At the GGA-PBEsol level, orthorhombic SrCaPt2Ga intermetallic (Imm2, orthorhombic) (remark: without LO-TO splitting) shows a highest-frequency Γ mode without LO–TO splitting of 216 1/cm.
According to vdW-DF3-opt1, trigonal Al3InN3P (P3m1, trigonal) has a calculated energy band gap of 0.00 eV.
At the GGA-PBEsol level, tetragonal cadmium tin selenide (Cd4SnSe5) (I4/mmm, tetragonal) (uniaxial strain ∥ [110]: -1%) (remark: without LO-TO splitting) shows a highest-frequency Γ mode without LO–TO splitting of 162 1/cm.
According to RPA@r²SCAN, cubic hafnium tantalum fluoride (HfTaF6) (Fm-3m, cubic) (remark: doubtful: a missing or small moment may come from starting with too little spin, or none) has a formation energy of -2.84 eV atom⁻¹.
According to SOGGA, Cd2GeSiBi4 (I-4) has a formation energy of 0.25 eV atom⁻¹.
According to r²SCAN, Cd3S2Te (R3m) has a formation energy of -0.70 eV atom⁻¹.
According to r²SCAN, trigonal GeSi2 (P-3m1, trigonal) (ε_biax = +0.5% in the (0001) plane) has a unit-cell parameter a of 3.915 angstrom, a c-axis length of 9.518 angstrom, a mass density of 3.386 g/cc, an average nearest-neighbor distance ⟨d_NN⟩ of 2.375 angstrom, a d_min(Si–first shell) of 2.344 angstrom and a longest Si bond length in the first coordination shell of 2.407 angstrom.
At the GAM level, InGa3PSb3 (P3m1) (-1% uniaxial strain along [0001]) (remark: without LO-TO splitting) shows a highest-frequency Γ mode without LO–TO splitting of 322 1/cm.
According to LDA, tetragonal BaAu2Ga2 intermetallic (I4/mmm, tetragonal) ([001] axis strained by +2.25%, remaining dimensions unchanged) has a density of electronic states g(E) within roughly 0.2 eV on either side of the Fermi level of 0.571 states/eV per atom, an energy difference ΔE with respect to the unstrained lattice of 3.214 meV per atom and a tension-positive uniaxial stress of 2.028 GPa.
At the rVV10 level, 3R-NbS2 (strained +1.5% in shear between [11-20] and [0001]) shows a softest optical mode frequency at q = 0 (negative if unstable) of 202.0 1/cm.
At the HSE level, Ba3LaC4 (I4/mmm) (on the lattice of Ba3LaO4) (remark: doubtful: a missing or small moment may come from starting with too little spin, or none) shows a density of electronic states g(E) within roughly 0.2 eV on either side of the Fermi level of 0.610 states/eV per atom.
At the optB88-vdW level, KIrS2 (R-3m) shows a softest optical mode frequency at q = 0 (negative if unstable) of 112.9 1/cm.